trigonal S3Se3Ti2Zr (space group P3m1), at 2 GPa / rVV10 (remark: without LO-TO splitting) / highest optical phonon frequency at Γ 339 1/cm